Computed values

1. monoclinic ordered CdS0.2Se0.4Te0.4 [No. 8]: Stillinger-Weber (force field) (remark: without LO-TO splitting) top zone-centre optical mode 351 cm-1
2. orthorhombic InAl2AsSb2 [No. 44]: GGA-PBEsol (remark: without LO-TO splitting) top zone-centre optical mode 344 cm-1
3. tetragonal WCoNi2 [No. 139]: GGA-PBEsol (remark: without LO-TO splitting) top zone-centre optical mode 278 cm-1
4. trigonal Ag4CuIn3 [No. 156]: GGA-PBEsol (remark: without LO-TO splitting) top zone-centre optical mode 199 cm-1
5. Y6MnSn2 [P-62m]: GGA-PBEsol (remark: without LO-TO splitting) top zone-centre optical mode 191 cm-1
6. tetragonal Ru4RhAl5 [No. 123]: GGA-PBEsol (remark: without LO-TO splitting) top zone-centre optical mode 373 cm-1
7. orthorhombic GaAl2PSb2 [No. 44]: PET-OMAD-S+D3(BJ) (machine-learned potential) (remark: without LO-TO splitting) top zone-centre optical mode 431 cm-1
8. tetragonal PdIn4 [No. 125]: GGA-PBEsol (remark: without LO-TO splitting) top zone-centre optical mode 162 cm-1
9. trigonal CsTlZn2Sb2 [No. 164]: PET-OMat-S (machine-learned potential) (remark: without LO-TO splitting) top zone-centre optical mode 182 cm-1
10. orthorhombic CsAu2P [No. 63]: GGA-PBEsol (remark: without LO-TO splitting) top zone-centre optical mode 400 cm-1
11. rhombohedral Ir2Co5 [No. 166]: GGA-PBEsol (remark: without LO-TO splitting) top zone-centre optical mode 291 cm-1
12. rhombohedral Ag4Sn2Se5 [No. 166]: PET-MAD-S 1.6 (machine-learned potential) (remark: without LO-TO splitting) top zone-centre optical mode 183 cm-1
13. hexagonal RbLuO2 [No. 194]: GGA-PBEsol (remark: without LO-TO splitting) top zone-centre optical mode 489 cm-1
14. orthorhombic Au3Cu2In [No. 65]: MACE-MPA-0 (machine-learned potential) (remark: without LO-TO splitting) top zone-centre optical mode 174 cm-1
15. rhombohedral Sc5C [No. 166]: GGA-PBEsol (remark: without LO-TO splitting) top zone-centre optical mode 496 cm-1
16. rhombohedral GeHfO3 [No. 160]: SevenNet-0 (machine-learned potential) (remark: without LO-TO splitting) top zone-centre optical mode 593 cm-1